Computed values

Calculations on EtSH adsorbed on chlorinated α-Al2O3(0001), with 5.1 terminal Cl and 5.1 bridging OH per nm² (0.73 intact molecules per nm²) with HSE06-D3//r2SCAN+rVV10 (remark: not checked against measurements) yield an adsorption energy, negative when adsorption is favourable of -0.69 eV.

With RPBE-D3//r2SCAN+rVV10, we obtain for MeOH adsorbed on hydroxylated tetragonal SrTiO3(001), SrO-ended, with 3.3 OH that bridge two Sr and 3.3 lattice OH per nm² (coverage 0.83 per nm², intact) (remark: not checked against measurements; the real surface's reconstruction is left out; the surface is metastable, as it has a lower form) an adsorption energy, negative when adsorption is favourable of -0.90 eV.

Calculations on SiH<sub>2</sub>I<sub>2</sub> on Co/Si-terminated CoSi(100) in the presence of preadsorbed CO (3.4 × 10¹⁴ cm⁻²) (lateral cell area: 1.17 nm²) with RPBE//rev-vdW-DF2 (remark: the same calculation in rev-vdW-DF2 missed its lab check on clean surfaces; an adsorbed state may be short-lived) yield a surface binding energy of the adsorbate, E<sub>b</sub> (negative if bound) of -1.10 eV.

Calculations on SiMeCl3 adsorbed on Si(111), with one H on each top Si atom (coverage 0.87 per nm², intact) with r2SCAN+rVV10 (remark: not checked against measurements) yield an adsorption energy, negative when adsorption is favourable of -0.27 eV.

With r2SCAN+rVV10//rev-vdW-DF2, we obtain for Ir(hfac)(CO)2 adsorbed on Ir(211) precovered with 7.7 O per nm² (1.82 nm² cell, hfac: hexafluoroacetylacetonate) (remark: the same calculation in rev-vdW-DF2 missed its lab check on clean surfaces) a surface binding energy of the adsorbate, E<sub>b</sub> (negative if bound) of -2.01 eV.

Calculations on HCOOH on the hydroxylated (001) facet of monoclinic-phase HfO<sub>2</sub> bearing 7.6 bridging OH nm⁻² (0.95 intact molecules per nm²) with HSE06-D3//r2SCAN+rVV10 (remark: not checked against measurements; at best metastable, as a reacted form is lower in r2SCAN+rVV10) yield an adsorption energy, negative when adsorption is favourable of -1.18 eV.

Calculations on chd adsorbed on Mo(110) precovered with 1.1 PhMe per nm² (1.75 nm² cell, chd: 1,3-cyclohexadiene) with optB88-vdW//rev-vdW-DF2 (remark: the same calculation in rev-vdW-DF2 missed its lab check on clean surfaces) yield a surface binding energy of the adsorbate, E<sub>b</sub> (negative if bound) of -2.36 eV.

Calculations on Ni(tmeda)Cl2 adsorbed on Ni/Si-terminated NiSi(111) precovered with 3.9 I per nm² (1.54 nm² cell, tmeda: tetramethylethylenediamine) with optB88-vdW//rev-vdW-DF2 (remark: the same calculation in rev-vdW-DF2 missed its lab check on clean surfaces) yield a surface binding energy of the adsorbate, E<sub>b</sub> (negative if bound) of -1.81 eV.

Calculations on N<sub>2</sub>/Ru(0001) precovered with dmpd at a density of 1.3 nm⁻² (1.59 nm² cell, dmpd: 2,4-dimethylpentadienyl) with r2SCAN+rVV10//rev-vdW-DF2 (remark: the same calculation in rev-vdW-DF2 missed its lab check on clean surfaces) yield a surface binding energy of the adsorbate, E<sub>b</sub> (negative if bound) of -0.85 eV.

With RPBE//rev-vdW-DF2, we obtain for Al/Ru-terminated RuAl(110) with adsorbed AlHF<sub>2</sub> (remark: the same calculation in rev-vdW-DF2 missed its lab check) a surface binding energy of the adsorbate, E<sub>b</sub> (negative if bound) of -2.09 eV and a formation energy referenced to solid Al and gas-phase HF and H<sub>2</sub> of -4.17 eV.

Calculations on Sc(acac)3 adsorbed on Al/Sc-terminated Al3Sc(111) precovered with 15.3 Al per nm² (2.03 nm² cell, acac: acetylacetonate) with optB88-vdW//rev-vdW-DF2 (remark: the same calculation in rev-vdW-DF2 missed its lab check on clean surfaces; the surface itself rearranges; an adsorbed state may be short-lived) yield a surface binding energy of the adsorbate, E<sub>b</sub> (negative if bound) of -2.47 eV.

With RPBE//rev-vdW-DF2, we obtain for CuCl on the θ-CuAl<sub>2</sub>(101) surface terminated by Al and Cu (remark: the same calculation in rev-vdW-DF2 missed its lab check) a surface binding energy of the adsorbate, E<sub>b</sub> (negative if bound) of -2.79 eV and a formation energy referenced to solid Cu and gas-phase HCl and H<sub>2</sub> of -1.16 eV.

With rev-vdW-DF2, we obtain for Cp2Ru on the bare (100) surface of ZrN (0.73 intact molecules per nm²) (remark: the same calculation in r2SCAN+rVV10 missed its lab check; partly dissociated, with a bond stretched by over 18%) an adsorption energy, negative when adsorption is favourable of -1.59 eV.

With optB88-vdW//rev-vdW-DF2, we obtain for Al(CH3CH(CH2)CH3)3 adsorbed on Al/Ni-terminated NiAl(110) precovered with 1.2 acac per nm² (1.64 nm² cell, acac: acetylacetonate) (remark: the same calculation in rev-vdW-DF2 missed its lab check on clean surfaces) a surface binding energy of the adsorbate, E<sub>b</sub> (negative if bound) of -1.49 eV.

Calculations on GaMe3 adsorbed on bare GaP(110) (coverage 0.80 per nm², intact) with ωB97M-V//r2SCAN+rVV10 (remark: the same calculation in r2SCAN+rVV10 missed its lab check; at best metastable, as a reacted form is lower in r2SCAN+rVV10) yield an adsorption energy, negative when adsorption is favourable of -1.08 eV.

With RPBE//rev-vdW-DF2, we obtain for SiH<sub>2</sub>Cl<sub>2</sub> adsorbed on silicon-terminated Mo<sub>3</sub>Si(110) after deposition of 8.9 at./nm² of silicon (lateral cell area: 1.35 nm²) (remark: the same calculation in rev-vdW-DF2 missed its lab check on clean surfaces) a surface binding energy of the adsorbate, E<sub>b</sub> (negative if bound) of 0.22 eV.

Calculations on H<sub>2</sub> on the bare GaAs(110) surface (0.74 intact molecules per nm²) with HSE06-D3//r2SCAN+rVV10 (remark: the same calculation in r2SCAN+rVV10 missed its lab check) yield an adsorption energy, negative when adsorption is favourable of -0.11 eV.

With rev-vdW-DF2//r2SCAN+rVV10, we obtain for CH<sub>4</sub> adsorbed on fluorinated wurtzite ZnO(0001), with 5.6 bridging F per nm² (0.92 intact molecules per nm²) (remark: not checked against measurements; the slab has an unscreened polarization field) an adsorption energy, negative when adsorption is favourable of -0.23 eV.

Calculations on SF<sub>6</sub> adsorbed on bare hexagonal La<sub>2</sub>O<sub>3</sub>(0001) (0.83 intact molecules per nm²) with ωB97M-V//r2SCAN+rVV10 (remark: not checked against measurements; at best metastable, as a reacted form is lower in r2SCAN+rVV10) yield an adsorption energy, negative when adsorption is favourable of -0.30 eV.

With RPBE-D3//r2SCAN+rVV10, we obtain for AlMe2(OiPr) adsorbed on a free monolayer of WSe2 (0.66 intact molecules per nm²) (remark: not checked against measurements; counts from the monomer, though the vapour can be largely dimers) an adsorption energy, negative when adsorption is favourable of -0.76 eV.

Calculations on Rh(MeCp)(chd) adsorbed on Rh(111) precovered with 7.6 O per nm² (1.57 nm² cell, chd: 1,3-cyclohexadiene) with r2SCAN+rVV10//rev-vdW-DF2 (remark: the same calculation in rev-vdW-DF2 missed its lab check on clean surfaces; includes a transfer of charge that depends on the cell, and is probably overstated; the layer has a lower arrangement that the search missed; the search may have missed a lower arrangement of the layer; the slab's lower magnetic state isn't used) yield a surface binding energy of the adsorbate, E<sub>b</sub> (negative if bound) of -1.33 eV.

Calculations on Me2Si(NMe2)2 on the clean Cu(100) surface (0.99 intact molecules per nm²) with r2SCAN+rVV10 (remark: this method missed its lab check) yield an adsorption energy, negative when adsorption is favourable of -1.39 eV.

With RPBE//rev-vdW-DF2, we obtain for AlH(CH3)2 adsorbed on Al-terminated Al3Ti(110) precovered with 17.1 Al per nm² (1.4 nm² cell) (remark: the same calculation in rev-vdW-DF2 missed its lab check on clean surfaces) a surface binding energy of the adsorbate, E<sub>b</sub> (negative if bound) of -0.65 eV.

Calculations on SiH<sub>2</sub>Cl<sub>2</sub>/F-covered GaN(0001), 3 F per 4 top Ga (0.95 intact molecules per nm²) with rev-vdW-DF2//r2SCAN+rVV10 (remark: not checked against measurements; the slab has an unscreened polarization field; at best metastable, as a reacted form is lower in r2SCAN+rVV10; a bond of the surface opens) yield an adsorption energy, negative when adsorption is favourable of -1.05 eV.

With ωB97M-V//r2SCAN+rVV10, we obtain for MgCp2 adsorbed on amorphous SiO2 with 4.1 OH per nm² (0.69 intact molecules per nm²) (remark: the same calculation in r2SCAN+rVV10 missed its lab check; partly dissociated, with a bond stretched by over 18%; one small patch, and a learned potential made the glass; the surface is metastable, as it has a lower form) an adsorption energy, negative when adsorption is favourable of -1.12 eV.

With HSE06-D3//r2SCAN+rVV10, we obtain for WF<sub>6</sub> on clean B3 (zinc-blende) ZnS(110) (0.82 intact molecules per nm²) (remark: the same calculation in r2SCAN+rVV10 missed its lab check) an adsorption energy, negative when adsorption is favourable of -0.43 eV.

With rev-vdW-DF2//r2SCAN+rVV10, we obtain for adsorption system of MoCl<sub>5</sub> on hydroxylated In<sub>2</sub>O<sub>3</sub>(111) (bixbyite), 3.4 bridging OH nm^-2 (0.56 intact molecules per nm²) (remark: not checked against measurements; partly dissociated, with a bond stretched by over 18%; at best metastable, as a reacted form is lower in r2SCAN+rVV10; a bond of the surface opens) an adsorption energy, negative when adsorption is favourable of -3.05 eV.

With optB88-vdW//rev-vdW-DF2, we obtain for atomic Br adsorbed on Al-terminated Al3Ta(110) precovered with 8.6 C per nm² (1.4 nm² cell) (remark: the same calculation in rev-vdW-DF2 missed its lab check on clean surfaces; the surface itself rearranges; the layer rearranges into a lower form than its reference; the layer has a lower arrangement that the search missed; may include a further rebuilding of the surface) a surface binding energy of the adsorbate, E<sub>b</sub> (negative if bound) of -3.94 eV.

With rev-vdW-DF2, we obtain for SiH4 adsorbed on Si-terminated PtSi(011) (axes b < a < c) precovered with 3.8 CH3 per nm² (lateral cell area: 1.58 nm²) (remark: this method missed its lab check on clean surfaces) a surface binding energy of the adsorbate, E<sub>b</sub> (negative if bound) of -0.26 eV and a weakening of adsorption relative to the clean surface (positive if weaker) of -0.04 eV.

Calculations on H<sub>2</sub> on Si-terminated tetragonal WSi<sub>2</sub>(112) with 9.6 preadsorbed N atoms per nm² (lateral cell area: 1.24 nm²) with RPBE//rev-vdW-DF2 (remark: the same calculation in rev-vdW-DF2 missed its lab check on clean surfaces; the surface itself rearranges; the layer rearranges into a lower form than its reference; may include a further rebuilding of the surface) yield a surface binding energy of the adsorbate, E<sub>b</sub> (negative if bound) of 0.04 eV and a weakening of adsorption relative to the clean surface (positive if weaker) of 0.02 eV.

Calculations on GaEt3 adsorbed on fluorinated monoclinic ZrO2(-111), with 18.0 F per nm² (0.75 intact molecules per nm²) with r2SCAN+rVV10 (remark: not checked against measurements; the surface is metastable, as it has a lower form) yield an adsorption energy, negative when adsorption is favourable of -0.77 eV.

Calculations on SiH3N(CH3)2 adsorbed on Si-terminated IrSi(011) (axes b < a < c) precovered with 7.6 Si per nm² (1.57 nm² cell) with rev-vdW-DF2 (remark: this method missed its lab check on clean surfaces) yield a surface binding energy of the adsorbate, E<sub>b</sub> (negative if bound) of -0.98 eV.